DFT (PBEsol) predicts that AuTlTe$_{2}$ (#119) (-2.25% biaxial strain parallel to (001)) has a mean Fermi velocity ⟨v$_{F}$⟩ of 6.626 10⁵ m/s, a strain energy E$_{s}$ of 3.914 meV atom⁻¹ and a direction-averaged in-plane stress σ$_{ip}$ (positive for tension) of -0.889 GPa.
GLLB-SC predicts that LiGaS$_{2}$ (#164) (+1.5% biaxial strain parallel to (0001)) has a theoretical E$_{g}$ (direct) of 3.310 eV. Experiment gives unstrained LiGaS2 (Pna21) a band gap of 4.15 eV.
DFT (r2SCAN) predicts that YAlO$_{3}$ (#155) (under uniaxial strain of +2.4% in the [1$\bar{1}$00] direction) has a strain energy E$_{s}$ of 4.548 meV atom⁻¹ and a σ$_{uniaxial}$ (tensile > 0) of 5.270 GPa.
DFT (PBEsol) gives Sc2GaAlO6 (R3) an average volume per atom of 10.3 Å3/atom.
DFT (PBE) gives Pt$_{3}$In$_{3}$BC (#38) (remark: doubtful) an electronic density of states near the Fermi level (within about 0.2 eV) of 0.343 states/eV per atom.
rev-vdW-DF2 gives ScBN$_{2}$ (#12) an average volume per atom of 9.2 Å3/atom.
DFT (PBEsol) predicts that WTi$_{3}$O$_{8}$ (#21) (+1.5% biaxial strain parallel to (010)) (remark: doubtful: the average over energy may be far from the value at the Fermi level itself, and can even change the other way) has an electronic density of states near the Fermi level (within about 0.4 eV) of 0.502 states/eV per atom and a spin polarisation in the vicinity of the Fermi level of 25.72 %.
MACE-MPA-0+D3(BJ) (machine-learned potential) predicts that Na$_{3}$AsS$_{4}$ (#217) has a polycrystalline longitudinal sound velocity of 4.162 km/s, a polycrystalline transverse sound velocity of 2.086 km/s and a Debye temperature derived from elastic moduli of 253.6 K.